HISS run on Mo2WRu3Ni6 [C2/m], -3.6% biaxial strain in the (001) plane, other dimensions held finished: mean density of states in a window of roughly ±0.4 eV centred on EF = 0.456 states/eV per atom, strain energy Es = 79.72 meV atom⁻¹, ⟨σ∥⟩ (tension positive) = -32.29 GPa
r²SCAN run on trigonal ordered Ga₀.₅Al₂.₅N₂P [P3m1], P = 1.5 GPa finished: min. optical phonon freq. at Γ (imag. as negative) = 67.89 cm-1
HSE run on cubic Cu₄AuHf [F4̄3m] finished: mean density of states in a window of roughly ±0.2 eV centred on EF = 0.387 states/eV per atom
PBE0 run on hexagonal HgLaMg₂P₃ [P6₃/mmc] finished: theoretical band gap Eg = 1.16 eV
HSE run on rhombohedral ordered Zr₀.₅Ti₀.₅Sb [R3̄m] (remark: doubtful: it includes the strain energy of another functional's geometry) finished: formation energy from the elements = -0.50 eV/atom
r2SCAN+D3(BJ)-ATM run on tetragonal Au₂WTi₅ [P4̄m2] finished: formation energy from the elements = -0.31 eV/atom
GGA-PBEsol run on rhombohedral Zn₄RbP₃ [R3̄m] (remark: doubtful: the gap is so narrow that the bands may be inverted) finished: direction-averaged hole mass mh (harmonic mean) = 0.209 m_e
r²SCAN run on cubic BiSnCu [F4̄3m] finished: mean atomic volume = 24.3 Å³/atom